Simulation summary

[hybrid DFT (HSE06)] Sr₂(BN₂)(N₃) [No. 166]: theoretical Eg (direct) = 3.69 eV
[hybrid DFT (HSE06)] HfSeS [No. 156]: theoretical Eg (direct) = 2.42 eV
[hybrid DFT (HSE06)] CsBrF₂ [No. 123]: theoretical Eg (direct) = 4.21 eV
[hybrid DFT (HSE06)] Li₅AgAs₂ [No. 187]: theoretical Eg (direct) = 0.75 eV, ρ_calc = 3.67 g/cm^3, formation energy ΔEcp relative to the most competing phases = 1 meV/atom
[hybrid DFT (HSE06)] emplectite BiCuS₂: theoretical Eg (direct) = 1.48 eV; vs experiment: band gap 1.65 eV
[hybrid DFT (HSE06)] BeWO₄ (beryllium tungstate) [No. 141]: theoretical Eg (direct) = 3.79 eV
[r2SCAN+rVV10] Ca2PBr [R-3m]: theoretical Eg (direct) = 2.11 eV
[hybrid DFT (HSE06)] ThSnTe₄ [No. 36]: theoretical Eg (direct) = 1.13 eV